* INT2 of the aqueous Br2 oxidation of the Zn-Te bond in the Zn(OH)(H2O)2-TeH cluster model of ZnTe, 3 further explicit waters, etchant at 1 mol/L, multistep oxidation; at this point: with the bond whole and no new group other than water on the metal after the oxidant has split: ωB97M-V/SMD//B3LYP-D4 WBI of the Zn–Te bond to the leaving group 0.28, intrinsic atomic orbital partial charge on the central zinc atom 1.48 e, IAO-derived partial atomic charge on the Te being displaced 0.28 e